Ba2CoNbO6 (No. 127) | r2SCAN+U | net spin moment: 0.00 Bohr magnetons per atom
Pb2O(O2) (No. 27) | r²SCAN | net spin moment: 0.00 Bohr magnetons per atom
HfTiSi (No. 139) | PBE | net spin moment: 0.02 Bohr magnetons per atom
Li6Mn4Sb5 (No. 82) | r²SCAN | net spin moment: 1.27 Bohr magnetons per atom
Mn2FeGe2 (No. 51) | r²SCAN | net spin moment: 1.73 Bohr magnetons per atom
Mg5Nb2Se4Cl8 (No. 164) | r2SCAN+rVV10 | net spin moment: 0.00 Bohr magnetons per atom
GaTa4Te4S4 (No. 216) | PBE | net spin moment: 0.05 Bohr magnetons per atom
SrSb2O4 (No. 15) | r2SCAN+rVV10 | net spin moment: 0.00 Bohr magnetons per atom
CrSi2O5 (No. 74) | r2SCAN+U | net spin moment: 0.00 Bohr magnetons per atom
ScUO4 (No. 13) | r²SCAN | net spin moment: 0.00 Bohr magnetons per atom
Ti3Fe3C (No. 129) | r²SCAN | net spin moment: 0.56 Bohr magnetons per atom
TmFe4Ge2 (No. 136) | r²SCAN (remark: 4f moments left out) | net spin moment: 1.40 Bohr magnetons per atom
Y8C4I5 (No. 10) | r2SCAN+rVV10 | net spin moment: 0.00 Bohr magnetons per atom
SrScCl5 (No. 19) | r²SCAN | net spin moment: 0.00 Bohr magnetons per atom
KIr4Zn2P2 (No. 123) | r²SCAN | net spin moment: 0.00 Bohr magnetons per atom
ReTe2 (No. 205) | r²SCAN | net spin moment: 0.34 Bohr magnetons per atom
SrLaCuFeO5 (No. 10) | r2SCAN+U | net spin moment: 0.00 Bohr magnetons per atom
CaMg2CdS4 (Pmn21) | HSE06 | net spin moment: 0.00 Bohr magnetons per atom
PbS (No. 6) | PBE | net spin moment: 0.00 Bohr magnetons per atom
YTaOs (No. 129) | PBE | net spin moment: 0.00 Bohr magnetons per atom
Cs3SbS2F4 (No. 156) | r2SCAN+rVV10 | net spin moment: 0.00 Bohr magnetons per atom
La4O4SeS (C2/m) | PBE | net spin moment: 0.00 Bohr magnetons per atom
FeTcO3 (Pnma) | r2SCAN+U | net spin moment: 0.00 Bohr magnetons per atom
Cs2ZrF6 (No. 164) | r²SCAN | net spin moment: 0.00 Bohr magnetons per atom